{"formula": "rutile tin dioxide", "case": "Zn–Sb complex (Zn_Sn–Sb_Sn), charge +1, spin 1, about C1 symmetry, nucleus: Sb with 6 O at 1.94 to 2.03 Å, part of the defect, 4.97 Å from the atom with the most spin", "xc": "r2SCAN on HSE06 geometries", "¹²¹Sb nuclear quadrupole coupling constant [MHz]": -81.5, "atomic spin population (Voronoi partitioning) [electrons]": -0.001}